Computed values

Q: What does r2SCAN give for LiFeHfTiO₆ [R3, no. 146]?
A: The maximum atom-resolved spin moment is 4.003 Bohr magnetons.

Task: estimate the MACE-MPA-0 (machine-learned potential) result for PdCo₂Ge₂ [P4/mbm, no. 127].
Answer: incompressibility 155 GPa

Task: estimate the MACE-MPA-0 (machine-learned potential) result for Nb₈CuNi₃ [C2/m, no. 12].
Answer: mean atomic volume 16 A^3/atom

Task: estimate the vdW-DF-cx result for AgNi₂AlTe₄ [I-42m, no. 121].
Answer: DOS within ~0.2 eV of E_F 0.677 states/eV per atom

Task: estimate the MACE-MPA-0 (machine-learned potential) result for MgMn₄Se₂Te₃ [I-4m2, no. 119].
Answer: heat of formation -0.4 eV/atom

Task: estimate the PBEsol result for Pb₃P₄ [P-43m, no. 215] (remark: without LO-TO splitting).
Answer: maximum zone-center phonon frequency (no LO-TO splitting) 262 1/cm

Q: What does PET-OMat-S (machine-learned potential) give for CeLu₂In₃ [P4/mmm, no. 123]?
A: The Hill shear modulus is 21.51 GPa, the aggregate Young's modulus Y (VRH) is 56.65 GPa, the elastic constant C11 is 65.52 GPa, the elastic constant C12 is 34.37 GPa, the elastic constant C13 is 54.13 GPa and the elastic constant C33 is 72.24 GPa.

Q: What does TASK give for Ca2GaSe4 [P21/c]?
A: The electron band mass is 0.49 m0.

Q: What does MACE-MPA-0 (machine-learned potential) give for Ti₃PtS₈ [P-3m1, no. 164] (remark: doubtful: it includes the strain energy of another functional's geometry)?
A: The heat of formation is -1.0 eV/atom.

Q: What does HSE06 give for Zr2GeC [P63/mmc] (on the lattice of Zr2PbC)?
A: The theoretical band gap E_g is 0.0 eV.

Q: What does PET-OMAD-S (machine-learned potential) give for beta-brass (CuZn) [Pm-3m, no. 221] ((111)-plane biaxial strain: +1.5%, cell clamped out of plane)?
A: The lowest Γ-point phonon frequency excluding acoustic modes (imaginary reported as negative) is 186.2 1/cm.

Q: What does HISS give for V₄CoNi₃Si₄ [Pmm2, no. 25]?
A: The theoretical band gap E_g is 0.0 eV.

Experimentally, SmOF (phase not stated) has a density of 7.17 g/cm³.
Q: What does PBEsol give for SmOF [P4/nmm, no. 129]?
A: The ρ is 8.315 g/cm3, the mean nearest-neighbor separation is 2.324 Å, the a is 3.465 Å, the lattice parameter c is 6.167 Å and the average distance from the O site to its 13 nearest neighbors is 2.738 Å.

Task: estimate the r²SCAN+rVV10 result for Ni₂MnTaO₆ [R3, no. 146].
Answer: DOS within ~0.2 eV of E_F 0.341 states/eV per atom, spin polarisation in the vicinity of the Fermi level 100 % and maximum atom-resolved spin moment 3.529 Bohr magnetons

Task: estimate the HSE06 result for Li₅MnPt₆ [Immm, no. 71] (remark: not the ground state).
Answer: DOS within ~0.4 eV of E_F 0.249 states/eV per atom, spin polarisation in the vicinity of the Fermi level -2.39 % and maximum atom-resolved spin moment 4.356 Bohr magnetons

Q: What does r2SCAN give for Sn₂Pb₃Si₃ [Amm2, no. 38]?
A: The mean atomic volume is 31 A^3/atom.